1. iridium (Ir) (Fm-3m), stretched along [111] with all other stress components relaxed to a constant 8 GPa hydrostatic pressure, stress and strain in excess of their hydrostatic values: r²SCAN (remark: past the first instability in r2SCAN) length of the most stretched Ir–Ir bond at 10% tensile strain 2.869 Å, length of the most stretched Ir–Ir bond at 12.5% tensile strain 2.913 Å, length of the most stretched Ir–Ir bond at 15% tensile strain 2.957 Å, length of the most stretched Ir–Ir bond at 17.5% tensile strain 3.002 Å, length of the most stretched Ir–Ir bond at 20% tensile strain 3.048 Å, length of the most stretched Ir–Ir bond at 22.5% tensile strain 3.093 Å